Computed values

According to LDA, zinc substituting for tin (next to 2 Bi, 6 Sc and 4 Sn) in BiSn3Sc2 (I41/amd, no. 141) (site fraction 1/12) (remark: doubtful: it includes the strain energy of another functional's geometry) has a substitution energy of 0.51 eV.